Task: estimate the PW91 result for the intermetallic WMo(010) surface (Cmmm) (18.0 Å film).
Answer: work function 4.64 eV

Task: estimate the PBE result for the (0001) surface of Fe2Ni (P-3m1) (4.9 Å film).
Answer: work function 4.09 eV

Task: estimate the r²SCAN+D3(BJ) result for a freestanding sheet of vanadium(III) oxychloride (VOCl) (Pmmn) (2 layers).
Answer: ionization energy 5.73 eV

Q: What does PBEsol give for GaAlN2 (R3m)?
A: The lattice constant a is 3.138 Å, the lattice constant c is 15.37 Å, the density is 4.741 g/cm³, the mean distance to the nearest neighbour is 1.905 Å and the shortest distance between two atoms is 1.889 Å.